compound & symmetry & case & theory & remark & result \\
\hline
the gas-phase ion-pair formation e⁻ + VCl → V⁺ + Cl⁻ + e⁻ & - & - & CCSD(T)//ωB97X-D3(BJ) & not checked against measurements & thermochemical threshold energy at 0 K 7.48 eV \\
BHOCH(CH$_2$N(CH$_3$)$_2$)(CH$_3$)* on Ni(111) & - & - & RPBE//rev-vdW-DF2 & the same calculation in rev-vdW-DF2 missed its lab check & formation energy (against BH3(g), H2O(g), CH4(g), NH3(g) and H2(g)) 4.09 eV \\
a shorted capacitor of tetragonal (P4mm) BaTiO3 (001) between Pd(001) electrodes & - & 17 cation planes thick, ending in TiO2, fcc Pd strained to fit the film, abrupt single-domain model & LDA on r2SCAN+rVV10 geometries & not checked against measurements; carriers spilled into the film in r2SCAN+rVV10, so barriers and fields reflect a pinned band edge, not the interface & out-of-plane electric field in the film (negative if it opposes the polarization) -1.6 MV/cm \\
gas-phase reaction RuCl → Ru + Cl & - & - & ωB97M(2)//PBE0-D3(BJ) & not checked against measurements; spin-orbit coupling is treated only roughly & bond dissociation enthalpy at 298 K 348.9 kJ/mol \\
Ir (iridium) & Fm$\bar{3}$m, cubic & Os$_{\mathrm{Ir}}$ & RPBE + defect scattering theory & spin-orbit coupling would change it & residual resistivity in the dilute limit 0.472 μΩ cm per at.% \\
amorphous multicomponent oxide with In, Ga and Zn cations in a mole ratio of 3:2:1 & - & O atom (bonded to 2 In and 2 Ga at 1.98 to 2.19 Å), undefected host, quenched structure no. 1 & HSE06 on r2SCAN geometries & such values missed their lab check; a learned potential made the glass & quadrupole coupling C_Q of ¹⁷O 3.43 MHz \\
amorphous multicomponent oxide with In, Ga and Zn cations in a mole ratio of 4:1:1 & - & In atom (neighbours O at 2.06, 2.12, 2.15, 2.17 and 2.23 Å; nearest metal In at 3.16 Å; 3.5 Å from the defect) at interstitial H (charge +1; as a hydroxyl; nearest metals In at 2.6 Å, In at 2.6 Å, In at 2.7 Å, In at 3.2 Å and In at 3.5 Å) & LAK ΔSCF on r2SCAN geometries & not checked against measurements; a learned potential made the glass; the structure isn't a minimum in HSE06; without the cell's charged background, about 0.2 eV higher per unit of positive charge & core-level In 3d binding-energy shift (relative to its element's mean in the defect-free film) 0.12 eV \\
hexagonal lanthanum(III) oxide & P$\bar{3}$m1, trigonal & Sn$_{\mathrm{La}}$, charge -1, atom: O with 1 Sn at 2.19 Å and 3 La at 2.39 Å, 2.2 Å from the defect & PBEsol ΔSCF on r2SCAN geometries & such values missed their lab check & core-level O 1s binding-energy shift (relative to the same site in the perfect crystal) 0.02 eV; core-level O 1s binding-energy shift (relative to the mean over O's sites in the perfect crystal) 0.15 eV \\
SrPt$_2$ intermetallic & Fd$\bar{3}$m, cubic & structure optimized with r2SCAN & r2SCAN + Boltzmann transport with a constant relaxation time & this method missed its lab check on Hall coefficients for a constant mean free path; the mean Hall coefficient's sign depends on the scattering that is assumed & ordinary weak-field Hall coefficient at 295 K (negative if electron-like) 1.42 ×10⁻¹⁰ m³/C \\
FeB-type TiSi & Pnma & - & LAK & not checked against measurements & ballistic conductance per area (across the (001) plane) 0.224 ×10¹⁵ S/m²; ballistic conductance per area (across the (100) plane) 0.230 ×10¹⁵ S/m²; ballistic conductance per area (across the (010) plane) 0.246 ×10¹⁵ S/m²; ballistic conductance per area (across the (110) plane) 0.240 ×10¹⁵ S/m²; ballistic conductance per area (across the (101) plane) 0.232 ×10¹⁵ S/m²; ballistic conductance per area (across the (011) plane) 0.243 ×10¹⁵ S/m² \\
polar orthorhombic (Pca21) ZrO2 with Bi on 6.25% of the cation sites and compensating vacancies on 1.56% of the O sites & - & stress-free, one quasi-random Zr30Bi2O63 cell, single domain, axis 1 the long one and 3 along the polarization as counted from fluorite & DFT (LDA) & not checked against measurements & piezoelectric constant e33 -1.65 C/m²; piezoelectric constant e31 -1.29 C/m²; piezoelectric constant e32 -1.74 C/m²; piezoelectric constant e15 -0.21 C/m²; piezoelectric constant e24 0.74 C/m² \\
gas-phase electron-impact dissociative ionization e + SiH$_2$Cl → SiH$_2$⁺ + Cl + 2e & - & - & B2GP-PLYP-D3(BJ)//ωB97X-D3(BJ) & not checked against measurements & thermochemical threshold energy at 0 K 12.62 eV \\
the reaction TaBr2* → TaBr* + Br* on N-terminated ε-TaN(10-11) & - & - & rev-vdW-DF2 & this method missed its lab check & activation barrier from the adsorbed reactant 0.02 eV \\
gaseous TeCl(SMe) & - & name: chloro(methanethiolato)tellurium & ωB97X-D3(BJ) & - & Hirshfeld charge on the Te atom 0.19 e; Hirshfeld charge on the Cl atom -0.17 e; Hirshfeld charge on the methanethiolato ligand -0.02 e \\
GaAs (gallium monoarsenide) & F$\bar{4}$3m, cubic & (110) cleavage through a layer of interstitial H, 8.8 H/nm² (2 per primitive 2D cell) in the cleavage plane, charge-neutral cell, interlayer spacing of 2.00 Å at the cut, both faces terminated by Ga and As & DFT (r2SCAN) & the guests' form in the crystal is probably only metastable; on a k-mesh that may miss the band edges & calculated band gap (at a rigid opening of 2.2 Å) 0.13 eV \\
wurtzite Al$_{0.75}$Sc$_{0.25}$N containing 16.7 at.% gadolinium relative to total cations & - & stress-free, Al$_{28}$Sc$_{12}$Gd$_8$N$_{48}$ SQS supercell, one configuration & DFT-PBEsol & not checked against measurements & lattice constant a 3.358 Å; lattice constant c 5.075 Å \\
gaseous WH2F & - & name: fluorodihydridotungsten & r2SCAN-D4//ωB97X-D3(BJ) & not checked against measurements & vertical ionization energy 8.74 eV; adiabatic ionization energy 8.51 eV; vertical electron affinity 0.63 eV; adiabatic electron affinity 1.01 eV; anion vertical detachment energy 1.78 eV \\
β-gallia & - & Te$_{\mathrm{O}}$, O site surrounded by 3 Ga atoms averaging 1.91 Å away, m$_{tot}$(q = +2) = 0 μB, m$_{tot}$(q = +1) = 1 μB & DD-r2SCAN & a lower electronic state was found; one charge is never the lowest (negative U); one vibration describes it poorly; the host also self-traps holes; such values missed their lab check & emission width at 0 K (hole capture at charge +1) 0.41 eV \\
slab model of the monoclinic ZrO$_2$ (100) surface (P21/c, free-standing, 8 cation layers) & - & bare surfaces & r2SCAN+rVV10 & not checked against measurements & surface stress along the cell's 5.23 Å edge (positive if tensile) 0.70 N/m; surface stress perpendicular to the cell's 5.23 Å edge (positive if tensile) -0.59 N/m; magnitude of the shear surface stress along the cell's 5.23 Å edge 0.00 N/m \\
m-hafnium dioxide & - & Zr$_{\mathrm{Hf}}$-H$_{\mathrm{i}}$, overall spin moment 0 μB when the defect charge is +1, 1 μB when it is 0 & HISS & one charge is never the lowest (negative U); such values missed their lab check & relaxation energy (charge +1, from the geometry of charge 0) 1.03 eV; Huang Rhys factor (charge +1, from the geometry of charge 0) 20; effective phonon energy (charge +1, along the +1/0 configuration coordinate) 45 meV; relaxation energy (charge 0, from the geometry of charge +1) 0.88 eV; Huang Rhys factor (charge 0, from the geometry of charge +1) 18; effective phonon energy (charge 0, along the +1/0 configuration coordinate) 42 meV \\
isolated Ni⁰–Te⁰ atom pair & - & ΔE = E$_{pair}$ − ΣE_atom, lowest electronic state identified & scalar-relativistic r2SCAN & not checked against measurements & interaction energy (0.7 Å apart) 670.8 eV; interaction energy (0.8 Å apart) 410.8 eV; interaction energy (0.9 Å apart) 255.4 eV; interaction energy (1 Å apart) 156.4 eV; interaction energy (1.1 Å apart) 96.00 eV; interaction energy (1.2 Å apart) 59.94 eV \\
TS for the gas-phase reaction of WF$_6$ with Si(CH$_3$)(OSiH$_3$)$_3$ to give W(CH$_3$)F$_5$ and SiF(OSiH$_3$)$_3$ & - & singlet path; second reactant: a molecular model of a methyl; surface modeled: a low-k organosilicate & ωB97X-D3(BJ) & - & Si-F distance (forming bond) 1.88 Å; Si-F Mayer bond order (forming bond) 0.52 \\
formation of SiI$_3$* and dmap* from SiI$_3$OCH(CH$_2$N(CH$_3$)$_2$)(CH$_3$)* on the Si-terminated (111) facet of NiSi$_2$ & - & dmap: 1-dimethylamino-2-propoxide & harmonic transition-state theory on RPBE//rev-vdW-DF2 & only an estimate, as no saddle converged; the reactant is unbound in this method, so this means little & log10 of the forward rate constant in s⁻¹ (200 °C) 7.6; log10 of the forward rate constant in s⁻¹ (300 °C) 8.6; log10 of the forward rate constant in s⁻¹ (400 °C) 9.2 \\
gaseous MeSH & - & name: methanethiol & r2SCAN-D4//ωB97X-D3(BJ) & this method's mean absolute error is over its lab check's limit & vertical ionization energy 9.27 eV \\